Formula, Case, Theory, d(In–Sb) for the bond to the leaving group [angstrom]
intermediate in the aqueous oxidation of the In-Sb bond of InCl2(H2O)-SbH2 (a cluster model of InSb) by H2O2, "3 further explicit waters, etchant at 1 mol/L, multistep oxidation; at this point: with the bond whole and a new group other than water on the metal", B3LYP-D4/C-PCM, 2.785